Calculated properties

We ran HSE on a (110)-oriented Pd2AgGa surface [P4/mmm] (4.1 Å film) and found that its calculated electronic band gap is 0.00 eV.